DFT results

PBEsol gives tetragonal CaFeCoSiGe in P4mm, tetragonal a density of states within about 0.4 eV of the Fermi level of 0.704 states/eV per atom, a spin polarisation near the Fermi level of -29.89 % and a largest spin moment on one atom of 0.975 μB.
mBEEF predicts that HfPd6Al in Amm2 has a density of states within about 0.4 eV of the Fermi level of 0.490 states/eV per atom.
PBEsol gives tetragonal MnRu₄Pb₃ in I4/mmm, tetragonal ((001) biaxial strain, ε∥ = +1.6%, ε⊥ = 0) a density of states within about 0.4 eV of the Fermi level of 0.687 states/eV per atom, a largest spin moment on one atom of 3.544 μB, an energy relative to the unstrained cell of 10.05 meV/atom and a mean in-plane stress, positive in tension of 5.790 GPa.
r2SCAN gives triclinic Zn₂In₂GaGe in P-1, triclinic (ordered, space group P-1, 67% unlike pairs) a density of states within about 0.4 eV of the Fermi level of 0.336 states/eV per atom and an energy relative to the P1 order of 5.248 meV/atom.
MS2 predicts that tetragonal YBa₂Ag₃O₆ in P4/mmm, tetragonal (at 12 GPa) has a density of states within about 0.4 eV of the Fermi level of 0.101 states/eV per atom.
HSE06 gives orthorhombic Y₄SiPTe₂ in Imma, orthorhombic a density of states within about 0.4 eV of the Fermi level of 0.229 states/eV per atom.
AM05 gives cubic NaTi₂O₄ in Fd-3m, cubic a density of states within about 0.4 eV of the Fermi level of 0.353 states/eV per atom.
LAK gives trigonal Sr₃Sc₂HfO₉ in P-3m1, trigonal a density of states within about 0.4 eV of the Fermi level of 0.708 states/eV per atom.
r2SCAN+D3(BJ) predicts that NbSeTe in P1 has a density of states within about 0.4 eV of the Fermi level of 0.562 states/eV per atom.
HSE06 predicts that La3Ni2S6 in I4/mmm (+2.4% biaxial strain in the (001) plane, other dimensions held) (remark: doubtful: this method may have relaxed the cell to another structure than the given one) has a density of states within about 0.4 eV of the Fermi level of 0.175 states/eV per atom.
r2SCAN+rVV10 predicts that monoclinic La₅Si₂O₁₂ in C2/m, monoclinic has a density of states within about 0.4 eV of the Fermi level of 0.558 states/eV per atom.
PBEsol gives orthorhombic TaNb₅P₆ in Amm2, orthorhombic (biaxially strained by -3% in the (100) plane) a density of states within about 0.4 eV of the Fermi level of 0.253 states/eV per atom, an energy relative to the unstrained cell of 27.40 meV/atom and a mean in-plane stress, positive in tension of -9.554 GPa.
r2SCAN+rVV10 predicts that trigonal Re₂Ti₂S₃Te₅ in P3m1, trigonal has a density of states within about 0.4 eV of the Fermi level of 0.617 states/eV per atom.
r2SCAN gives tetragonal TiNbCu₄Al₂ in P4/mmm, tetragonal (biaxially strained by +1% in the (001) plane) a density of states within about 0.4 eV of the Fermi level of 0.507 states/eV per atom, a spin polarisation near the Fermi level of 4.66 %, a largest spin moment on one atom of 0.728 μB and a mean in-plane stress, positive in tension of 1.456 GPa.
r2SCAN gives Ta10Nb3 in P-1 (at 6 GPa) a density of states within about 0.4 eV of the Fermi level of 1.243 states/eV per atom.
r2SCAN predicts that monoclinic V₉Nb₂ in C2/m, monoclinic (at 9 GPa) has a density of states within about 0.4 eV of the Fermi level of 1.463 states/eV per atom.